{"formula": "Au6GeBi2(10-10)", "sg": "#164", "case": "10.1 Å thick layer", "xc": "HSE12", "calculated band gap [eV]": 0.00}
{"formula": "InAl4As3Sb2", "sg": "Imm2", "case": "(010) surface, 8.4 Å film", "xc": "HSE06", "calculated band gap [eV]": 1.40}
{"formula": "Lu4CS3", "sg": "#65", "xc": "TM", "calculated band gap [eV]": 0.00}
{"formula": "VIr5(100)", "sg": "#65", "case": "3.8 Å thick layer", "xc": "HSE06", "calculated band gap [eV]": 0.00}